Simulation summary

| crystal | symmetry | system | functional | remark | ⟨v_F⟩ [×10⁵ m/s] |
|---|---|---|---|---|---|
| L12 VRh3 | - | r2SCAN-relaxed structure | HSE06 hybrid DFT | - | 7.19 |
| SrHg2 | #191 | r2SCAN-relaxed structure | r2SCAN + SOC | the lattice has imaginary phonons at 295 K in one or more functionals | 6.97 |
| CaPd2Ge2 | #139 | r2SCAN-relaxed structure | LAK | - | 6.88 |
| TiP | #194 | r2SCAN-relaxed structure | DFT (PBEsol) | - | 3.66 |
| ScRe2O6 | P21/c | r2SCAN structure, axes b < c < a | HSE06 hybrid DFT | - | 3.24 |
| Zr3As2 | #62 | structure optimized with r2SCAN, axes chosen so that a > c > b | LAK | - | 2.90 |
| Y3Au2 | P4/mbm | r2SCAN structure | r2SCAN + SOC | - | 1.66 |
| rock-salt NbC | Fm-3m | r2SCAN structure | HSE06 hybrid DFT | - | 9.94 |
| LaPtGa | #62 | r2SCAN-relaxed structure, b < a < c | DFT (PBEsol) | - | 4.06 |
| YPb2 | Cmcm | r2SCAN structure, axes c < a < b | r2SCAN + SOC | - | 6.34 |
| Hg2Cd | #139 | r2SCAN-relaxed structure | HSE06 hybrid DFT | the lattice has imaginary phonons at 295 K in one or more functionals | 15.4 |
| KRh2As2 | #139 | r2SCAN-relaxed structure | HSE06 hybrid DFT | - | 7.02 |
| BaPt5 | #191 | r2SCAN-relaxed structure | DFT (PBEsol) | - | 5.27 |
| Hg2AsF6 | C2/m | r2SCAN structure, axes a < c < b | r2SCAN + SOC | without dispersion, so weakly bound layers or chains may lie too far apart | 12.6 |
| Ti2C | Fd-3m | r2SCAN structure | r2SCAN meta-GGA | - | 3.49 |
| γ-TiH | #131 | r2SCAN-relaxed structure | LAK | the lattice has imaginary phonons at 295 K in one or more functionals | 3.63 |
| PtCd | P4/mmm | r2SCAN structure | LAK | - | 12.5 |
| Ca2Os3B5 | C2 | r2SCAN structure, axes b < c < a | r2SCAN meta-GGA | - | 3.55 |
| Zr2PdH2 | #139 | r2SCAN-relaxed structure | DFT (PBEsol) | - | 4.34 |
| Cu2Sb | P4/nmm | r2SCAN structure | r2SCAN meta-GGA | - | 10.1 |
| Nb4AlC3 | #194 | r2SCAN-relaxed structure | r2SCAN + SOC | - | 4.22 |
| beta-Sr2GeN2 | - | r2SCAN-relaxed structure, a < b < c | HSE06 hybrid DFT | its Fermi surface is small, so slight doping could change this greatly; this method found a gap on its coarse mesh, which may be false | 2.86 |
| LaCuSb2 | #129 | r2SCAN-relaxed structure | r2SCAN + SOC | without dispersion, so weakly bound layers or chains may lie too far apart | 9.43 |
| L12 ZrPt3 | - | r2SCAN-relaxed structure | LAK | - | 7.14 |
| B2 RuAl | Pm-3m | r2SCAN structure | r2SCAN meta-GGA | - | 7.30 |
| CaCu4P2 | #136 | r2SCAN-relaxed structure | DFT (PBEsol) | - | 5.73 |
| Lu5Sn3 | P63/mcm | r2SCAN structure | DFT (PBEsol) | - | 3.02 |
| LaAuIn | #189 | r2SCAN-relaxed structure | r2SCAN + SOC | - | 4.17 |
| V2CAs MAX phase | - | r2SCAN-relaxed structure | r2SCAN meta-GGA | - | 3.92 |
| ScRhGe | #189 | r2SCAN-relaxed structure | r2SCAN meta-GGA | - | 6.08 |
| Y5Pd2In4 | Pbam | r2SCAN structure, axes c < a < b | r2SCAN meta-GGA | - | 3.91 |
| Pd5Al3 | #55 | crystal structure from r2SCAN, cell edges c, a, b in order of increasing length | DFT (PBEsol) | - | 4.91 |